Computed values

4H hexagonal silver, uniaxial strain ∥ [112̄0]: -2.4% | DFT-HSE06 (remark: without LO-TO splitting) | highest Γ-point phonon frequency: 151 1/cm
AlAg₂Lu₃ (P3̄m1, trigonal), with the lattice vectors of Y₃Ag₂Al | DFT-r2SCAN | ρλ product along [001]: 16.63 10⁻¹⁶ Ω m²
Al5P2As3 (I-4m2) | DFT-PBEsol | speed of sound (shear waves, polycrystal): 3.617 km s⁻¹ | θD from elastic constants: 428.8 K
SnMgP₂O₈ (C2/m, monoclinic) | DFT-r2SCAN (remark: without LO-TO splitting) | highest Γ-point phonon frequency: 1245 1/cm
Sr4SSe3 (Pmmm) | r2SCAN+D3(BJ)-ATM | mean high-frequency relative permittivity: 4.616 | polarization-averaged long-wavelength refractive index: 2.148
α-GeTe (R3m), +1% uniaxial strain along [1-100] | DFT-HSE06 (remark: without LO-TO splitting) | highest Γ-point phonon frequency: 154 1/cm [experimental value: unstrained GeTe (rhombohedral, R3m): highest zone-centre phonon 122 cm⁻¹ (A1 mode, Raman)]
NbTaAsP (Pmm2, orthorhombic), -3% biaxial (001) strain at constant perpendicular cell length | DFT-r2SCAN | mean NN distance: 2.512 Å | minimum first-shell coordination distance d_min of Ta: 2.483 Å | longest Ta bond length in the first coordination shell: 2.567 Å
NaBiS2 (R-3m) | DFT-PBEsol | total (electronic + ionic) dielectric constant: 39.0